Calculated properties

Calculations on a lone Ta adatom at a square-microfaceted A step on Au(111) with RPBE (remark: the same calculation in r2SCAN+rVV10 missed its lab check on barriers; the adatom is metastable, as it's lower once it enters or rearranges the surface; it may sink or react before it hops) yield a hopping barrier on the upper terrace of 0.000 eV.